Simulation summary

According to DFT-r2SCAN, RuNbB [P6̄2m] has a site moments (Ru) of 0.09 μB.

At the r²SCAN+U shifted to the HSE06 gap level, V₂CaO₄ [P1] shows a calculated onset above band gap of 0.41 eV, an onset of direct absorption at 10 per μm of 3.51 eV, a direct absorption at 589 nm of 0.00 per μm and an efficiency of an ideal solar cell 0.5 μm thick by direct absorption of 12.1 %.

According to DFT-HSE06, NaCr₂CmO₈ [I4̄m2] has a calculated least direct gap of 3.43 eV and a calculated band gap with spin-orbit coupling of 2.81 eV.

At the r²SCAN+U level, MoLiSiO₄ [Cmcm] shows a hole mass (along b) of 2.6 m_e, a hole mass (along a) of 3.8 m_e and a hole mass (along c) of 6.4 m_e.

At the DFT-HSE06 level, TlMn₃C₄O₁₂ [R32] shows a sizes of the largest moments within atomic spheres (Mn) of 4.23 μB and a sizes of the largest moments within atomic spheres (Tl) of 0.25 μB.

At the DFT-r2SCAN level, NdP5 [P21/m] shows a hole mass (at 14° from a) of 0.41 m_e, a hole mass (along b) of 0.72 m_e and a hole mass (at 14° from the normal to the ab plane) of 2.4 m_e.

At the DFT-r2SCAN level, Pt₃Y₂GeSi₄ [P4̄m2] shows an interband ε2 (0.5 eV) of 63, an interband ε2 (0.75 eV) of 41, an interband ε2 (1 eV) of 26, an interband ε2 (1.25 eV) of 22, an interband ε2 (1.5 eV) of 20 and an interband ε2 (2 eV) of 20.

According to DFT-r2SCAN, Be₂WTa₂ [P4/mbm] has a states at the Fermi level of 0.40 per eV per atom.